TASK gives vanadium incorporated on the Mo sublattice (next to 3 S and 3 Se) in Mo2W2S5Se3 in Cm, no. 8 (substituted fraction x = 1/4) (remark: doubtful: the moment doesn't fit the electron count, so bands are partly filled on this k-mesh) a total spin moment m_s of the cell of 0.832 Bohr magnetons and a largest local spin magnetic moment μ_spin of 0.964 Bohr magnetons.
HISS predicts that vanadium incorporated on the U sublattice in USiS in P4/nmm, no. 129 (substituted fraction x = 1/8) has a total spin moment m_s of the cell of 15.06 Bohr magnetons and a largest local spin magnetic moment μ_spin of 1.897 Bohr magnetons.
MS-PBEl gives Pb substituting for Al in ZnCrAlS4 in Imma (1 in 4) (remark: doubtful: the moment doesn't fit the electron count, so bands are partly filled on this k-mesh) a total spin moment m_s of the cell of 11.11 Bohr magnetons and a largest local spin magnetic moment μ_spin of 2.900 Bohr magnetons.
DFT (PBEsol) predicts that the neutral point defect Si_{i} in Al3Co3Si in R-3m, no. 166 (supercell of 28 atoms) (remark: doubtful) has a total spin moment m_s of the cell of 0.000 Bohr magnetons.
vdW-DF-cx predicts that the neutral point defect V_{Sb} (9-fold site) in InNaK2Sb2 in Cmce, no. 64 (supercell of 24 atoms) (remark: doubtful: the moment doesn't fit the electron count, so bands are partly filled on this k-mesh) has a total spin moment m_s of the cell of 0.652 Bohr magnetons and a largest local spin magnetic moment μ_spin of 0.086 Bohr magnetons.
DFT (PBEsol) predicts that a substitutional vanadium impurity in Ge in P-3m1, no. 164 (substituted fraction x = 1/36) (remark: doubtful: the moment doesn't fit the electron count, so bands are partly filled on this k-mesh) has a total spin moment m_s of the cell of 1.5 Bohr magnetons and a largest local spin magnetic moment μ_spin of 1.477 Bohr magnetons.
DFT (PBEsol) gives the point defect C_{O} (next to 3 Al) in CaTi2O4-type Al2MgO4 (substituted fraction x = 1/24) a total spin moment m_s of the cell of 2 Bohr magnetons and a largest local spin magnetic moment μ_spin of 0.996 Bohr magnetons.
DFT (PBEsol) predicts that the point defect C_{N} (site 2 of 6) in Al2Ti7HfN6 in P3m1, no. 156 (dopant: C, 4.17%) (remark: doubtful) has a total spin moment m_s of the cell of 0.475 Bohr magnetons and a largest local spin magnetic moment μ_spin of 0.038 Bohr magnetons.
r2SCAN meta-GGA gives the point defect Mg_{Si} in SiO2 in P6_322, no. 182 (dopant: Mg, 8.33%) a total spin moment m_s of the cell of 2 Bohr magnetons and a largest local spin magnetic moment μ_spin of 0.379 Bohr magnetons.
HISS predicts that the point defect Cl_{C} in 3R graphite (C) (substituted fraction x = 1/50) (remark: doubtful) has a total spin moment m_s of the cell of 1 Bohr magnetons.
AM05 predicts that the neutral point defect V_{O} (site 1 of 2) in MoSr3O6 in R-3, no. 148 (supercell of 40 atoms) has a total spin moment m_s of the cell of 2 Bohr magnetons and a largest local spin magnetic moment μ_spin of 0.645 Bohr magnetons.
r2SCAN meta-GGA predicts that N substituting for O (site 3 of 9) in La3YSc2O9 in Cm (1 in 27) has a total spin moment m_s of the cell of 1 Bohr magnetons and a largest local spin magnetic moment μ_spin of 0.704 Bohr magnetons.
rVV10 predicts that Re substituting for Ti in TiS3 in P21/m (1 in 8) (remark: doubtful) has a total spin moment m_s of the cell of 0.111 Bohr magnetons and a largest local spin magnetic moment μ_spin of 0.027 Bohr magnetons.
HSE06 hybrid DFT gives Au substituting for Fe (site 2 of 2) in FeSi2 in Cmce (1 in 8) (remark: doubtful) a total spin moment m_s of the cell of 3 Bohr magnetons and a largest local spin magnetic moment μ_spin of 1.213 Bohr magnetons.
r2SCAN meta-GGA gives Ga substituting for Si in SiP2O7 in P21/c (1 in 4) a total spin moment m_s of the cell of 0.928 Bohr magnetons and a largest local spin magnetic moment μ_spin of 0.075 Bohr magnetons.
r2SCAN meta-GGA gives the point defect P_{O} (site 6 of 7) in Zn2SeMoO7 in P2_1, no. 4 (substituted fraction x = 1/28) a total spin moment m_s of the cell of 1 Bohr magnetons and a largest local spin magnetic moment μ_spin of 0.428 Bohr magnetons.
HSE06 hybrid DFT predicts that the point defect Cr_{In} in InPd3 in Pm-3m, no. 221 (substituted fraction x = 1/8) (remark: doubtful) has a total spin moment m_s of the cell of 3.073 Bohr magnetons.
r2SCAN meta-GGA predicts that the point defect Se_{Br} in RbBrF2 in P6_3/mmc, no. 194 (substituted fraction x = 1/8) has a total spin moment m_s of the cell of 1.002 Bohr magnetons and a largest local spin magnetic moment μ_spin of 0.504 Bohr magnetons.
DFT (PBEsol) predicts that the neutral point defect V_{Cl} in ReRb2Cl6 in Fm-3m, no. 225 (supercell of 36 atoms) (remark: not the ground state; doubtful: the moment doesn't fit the electron count, so bands are partly filled on this k-mesh) has a total spin moment m_s of the cell of 12.87 Bohr magnetons and a largest local spin magnetic moment μ_spin of 2.382 Bohr magnetons.
HSE06 hybrid DFT gives the neutral point defect La_{K} in Fe2LaKO6 in P4/mmm, no. 123 (supercell of 40 atoms) (remark: doubtful) a total spin moment m_s of the cell of 34 Bohr magnetons.
r2SCAN meta-GGA predicts that the neutral point defect V_{Zn} in SnZnCu2O4 in C2/m, no. 12 (supercell of 32 atoms) (remark: doubtful) has a total spin moment m_s of the cell of 2 Bohr magnetons.
BLYP predicts that the neutral point defect V_{Cl} (site 1 of 2) in TlK2SbCl6 in R3, no. 146 (supercell of 30 atoms) has a total spin moment m_s of the cell of 1 Bohr magnetons and a largest local spin magnetic moment μ_spin of 0.756 Bohr magnetons.
PBE0 predicts that the point defect Sb_{Cd} in Zn2SnCdTe4 in I-4, no. 82 (substituted fraction x = 1/4) (remark: doubtful) has a total spin moment m_s of the cell of 1 Bohr magnetons and a largest local spin magnetic moment μ_spin of 0.411 Bohr magnetons.
r2SCAN meta-GGA predicts that the neutral point defect V_{Sc} (site 2 of 2) in Ag3PdSc3O8 in C2/m, no. 12 (supercell of 30 atoms) has a total spin moment m_s of the cell of 3 Bohr magnetons and a largest local spin magnetic moment μ_spin of 0.672 Bohr magnetons.
r2SCAN+D3(BJ)-ATM gives the point defect W_{Sn} in SnSrO3 in Imma, no. 74 (substituted fraction x = 1/6) a total spin moment m_s of the cell of 1.969 Bohr magnetons.
r2SCAN meta-GGA predicts that the point defect Re_{Ga} in 2H-GaS (substituted fraction x = 1/16) (remark: doubtful: the moment doesn't fit the electron count, so bands are partly filled on this k-mesh) has a total spin moment m_s of the cell of 1.125 Bohr magnetons and a largest local spin magnetic moment μ_spin of 0.817 Bohr magnetons.
rev-vdW-DF2 gives the point defect Ta_{Sb} (site 1 of 3) in SbTe in P-3m1, no. 164 (substituted fraction x = 1/18) (remark: doubtful: the moment doesn't fit the electron count, so bands are partly filled on this k-mesh) a total spin moment m_s of the cell of 1.886 Bohr magnetons and a largest local spin magnetic moment μ_spin of 0.876 Bohr magnetons.
r2SCAN+rVV10 predicts that the point defect Se_{O} (3-fold site) in SnMn2ZnO6 in R3, no. 146 (substituted fraction x = 1/24) has a total spin moment m_s of the cell of 32 Bohr magnetons and a largest local spin magnetic moment μ_spin of 3.707 Bohr magnetons.
r2SCAN+rVV10 gives Cd substituting for Cr (site 1 of 4) in KCr3S5 in C2/m (1 in 12) (remark: not the ground state) a total spin moment m_s of the cell of 32 Bohr magnetons and a largest local spin magnetic moment μ_spin of 3.101 Bohr magnetons.
r2SCAN+rVV10 predicts that a neutral Cu interstitial in Co4B6O13 in I-43m (46-atom cell) (remark: not the ground state) has a total spin moment m_s of the cell of 23 Bohr magnetons and a largest local spin magnetic moment μ_spin of 2.557 Bohr magnetons.
r2SCAN meta-GGA predicts that a neutral Nb vacancy in La3NbO7 in Cmcm (44-atom cell) has a total spin moment m_s of the cell of 5 Bohr magnetons and a largest local spin magnetic moment μ_spin of 0.855 Bohr magnetons.
r2SCAN meta-GGA gives the point defect As_{Te} (site 3 of 4) in Zn6MgS3Te4 in Cm, no. 8 (substituted fraction x = 1/12) (remark: doubtful) a total spin moment m_s of the cell of 0.250 Bohr magnetons and a largest local spin magnetic moment μ_spin of 0.052 Bohr magnetons.